At the SevenNet-0 (machine-learned potential) level, monoclinic Sr2SeSO2 (No. 9) shows a G_H of 15.29 GPa, an aggregate Young's modulus Y (VRH) of 41.10 GPa and a maximum phonon frequency at Γ (simulation cell) of 751.8 1/cm.
At the PET-OMat-S (machine-learned potential) level, orthorhombic Fe5Co6Pt (No. 47) shows a lowest zone-center optical phonon frequency (negative if imaginary) of 75.06 1/cm.
At the optB88-vdW level, trigonal MoSSe (No. 164) shows a bulk modulus B_0 of 51 GPa.
According to WC, monoclinic TiCu3O4 (No. 10) (under an applied pressure of 1.5 GPa) has a volume of 11.1 Å3/atom.
At the PBE+D3(BJ) level, cubic Li3Bi (Fm-3m) shows an electron effective mass of 0.34 m_e.
At the SevenNet-l3i5 (machine-learned potential) level, orthorhombic FeCoPt (No. 44) (remark: doubtful: it relaxed to a cell whose proportions differ from the given one's by over 8%) shows a G_H of 47.81 GPa, an aggregate Young's modulus Y (VRH) of 132.9 GPa, a ν_H of 0.390, a longitudinal acoustic velocity (polycrystalline average) of 4.455 km s⁻¹, an isotropic aggregate V_S of 1.890 km s⁻¹ and a θ_D from elastic constants of 271.8 K.
According to GFN1-xTB (tight binding), PbSi7C8 (P3m1) (-0.75% uniaxial strain along [0001]) has a computed VBM–CBM gap of 1.53 eV.
According to PBE, monoclinic AgCuS2 (No. 14) (ε_biax = -1.2% in the (001) plane) has a DOS near E_F (about ±0.2 eV) of 0.397 states/eV per atom, an E(ε) − E(0) of 1.424 meV/atom and an average of the two in-plane principal stresses (tension taken as positive) of -0.902 GPa.
According to PET-MAD-S 1.6 (machine-learned potential), rhombohedral HgSnBi2 (No. 160) has an E_f of 0.12 eV/atom.
At the optB88-vdW level, trigonal Mg2ZnO3 (No. 164) shows a directionally averaged hole effective mass (harmonic mean) of 1.129 m_e.
According to PBE, HfWO5 (Pmn21) has a computed VBM–CBM gap of 0.95 eV.
At the PBEsol level, cubic Ba2ZrTiO6 (No. 225) (ε_biax = +1.5% in the (001) plane) shows a volume of 13.9 Å3/atom.